## Na3Sr3GaAs4 (space group #186)
r²SCAN+rVV10 and r²SCAN results
elastic constant (C11): 69.5 GPa
elastic constant (C12): 23.5 GPa
elastic constant (C13): 19.8 GPa
elastic constant (C33): 75.7 GPa
elastic constant (C44): 23.8 GPa

## V4Mo2O13 (space group #1)
r²SCAN+U results
remark: without LO-TO splitting
highest zone-center phonon frequency: 922 cm⁻¹

## Cu2CdGeSe3S (space group Cm)
r²SCAN results
largest longitudinal e: 0.19 C/m²
largest longitudinal d: 2.3 pC/N
largest shear d: 4.8 pC/N
size of hydrostatic d: 0.9 pC/N
largest longitudinal g: 19.1 mV m/N
largest thickness coupling k2: 0.2 %

## CrBON (space group #26)
r²SCAN results
isochoric specific heat at 298 K: 0.635 J/(g K)